Simulation summary

Within DFT (r2SCAN), La2CoInGa (P4/mmm) is found to have a volume of 26 Å³/atom.
Ti₅Sn₃B (#193) was studied in DFT (r2SCAN), where its volume equals 17 Å³/atom.